First-principles data

Within SCAN+rVV10, 1T-HfTe2 (space group P-3m1) (+1.2% shear strain between [11-20] and [0001]) is found to have a density of states within about 0.2 eV of the Fermi level of 0.201 states/eV per atom and a mean Fermi velocity of 3.904 10⁵ m/s.
TaW2Co (space group Fm-3m) was studied in PBEsol (remark: not the ground state), where its density of states within about 0.2 eV of the Fermi level equals 0.934 states/eV per atom, its mean Fermi velocity equals 2.783 10⁵ m/s, its spin polarisation near the Fermi level equals -2.92 % and its largest spin moment on one atom equals 1.141 μB.
AgHg8 (space group I4/mmm) (fixed Au8Ag cell) was studied in r²SCAN, where its density of states within about 0.2 eV of the Fermi level equals 0.295 states/eV per atom.
Within r2SCAN+rVV10, MoNbTe4 (space group Amm2) (-1.6% axial strain in the [100] direction) is found to have a density of states within about 0.2 eV of the Fermi level of 0.572 states/eV per atom, an energy relative to the unstrained cell of 2.378 meV/atom and a uniaxial stress, positive in tension of -1.770 GPa.